Pt6NiB3 (Cm, no. 8)
functional: PBE
calculated lowest unoccupied minus highest occupied band energy on the Brillouin-zone sampling grid (can exceed the band gap, 0 if smaller than 0.1 eV): 0.00 eV

Rb2CoBi2 (Cmcm)
functional: PBE
calculated lowest unoccupied minus highest occupied band energy on the Brillouin-zone sampling grid (can exceed the band gap, 0 if smaller than 0.1 eV): 0.00 eV